1. substitutional Al on Si sites at the (103)[010] symmetric tilt grain boundary of C11b-MoSi2, most stable site, one solute atom per 0.99 nm²: r²SCAN shortest Al-Si distance from the solute 2.59 Å, shortest Al-Mo distance from the solute 2.64 Å, Bader charge of the Al solute 1.91 e, Voronoi volume of the Al solute 13.7 Å³